Computed values

- mercury zinc oxide (Hg$_{2}$ZnO$_{3}$) [Cmc2$_{1}$, no. 36], (100)-oriented surface, 10.5 Å thick: HISS ionization potential (IP) 6.39 eV
- BiSb$_{3}$S$_{3}$Te$_{3}$, freestanding sheet: hybrid DFT (HSE06) (remark: doubtful) ionization potential (IP) 5.44 eV
- Si$_{2}$GeSn [Fmm2, no. 42], (010)-oriented surface, H-capped slab of thickness 19.4 Å: hybrid DFT (HSE06) ionization potential (IP) 4.52 eV
- Mg$_{2}$SeTe [R-3m, no. 166], (11-20)-oriented surface, 12.1 Å thick: PBEsol+D4 ionization potential (IP) 4.81 eV